Task: estimate the harmonic transition-state theory on RPBE//rev-vdW-DF2 result for CH<sub>3</sub>N(CH<sub>3</sub>)CH<sub>2</sub>CH<sub>2</sub>NCH<sub>2</sub>(ads) → CH<sub>3</sub>N(CH<sub>3</sub>)CH<sub>2</sub>CH<sub>2</sub>NCH(ads) + H(ads) on Al-terminated Ni<sub>2</sub>Al<sub>3</sub>(10-11).
Answer: log10 k<sub>fwd</sub> (s⁻¹) at 200 °C 6.8, log10 k<sub>fwd</sub> (s⁻¹) at 300 °C 7.9, log10 k<sub>fwd</sub> (s⁻¹) at 400 °C 8.7, log10 of the backward rate constant in site⁻¹ s⁻¹ at 300 °C and unit coverages 6.5 and log10 of the reactive sticking coefficient at 300 °C 0.0